Simulation summary

ordered Sn0.375Si0.625 [R3m] | DFT (PBE) | E_f 0.14 eV per atom
Ba2SrTi2SnO9 [Cmmm] | MACE-MPA-0 (machine-learned potential) | E_f -2.93 eV per atom